Calculated properties

We ran r²SCAN+rVV10 on a surface Co atom (bonded to 9 Co, and to P of the adsorbate; level with the adsorbate-free surface's top heavy atom; one of 3 alike) beside reacted PCl3 (split into P (on Co) and 3 × Cl (on Co)) on bare (0001)-oriented cobalt surface (adsorption density 1.19 nm⁻²) (remark: other products may be lower) and found that its lower end of the Co–Co bond-length range is 2.38 Å, its d_max(Co–Co) is 2.59 Å and its Co–P(ads) bond length is 2.17 Å.